{"formula": "In4GaAsSb4", "sg": "Imm2", "case": "-0.8% biaxial strain in the (001) plane", "xc": "PET-OMat-S (machine-learned potential)", "total energy per atom referenced to zero strain [meV per atom]": 0.767, "average in-plane normal stress (+ tensile, − compressive) [GPa]": -0.459}
{"formula": "AgAu5Sb", "sg": "P4/mmm, #123", "case": "-4.5% equibiaxial strain in (100), other strain components zero", "xc": "r²SCAN", "remark": "doubtful", "total energy per atom referenced to zero strain [meV per atom]": 67.17}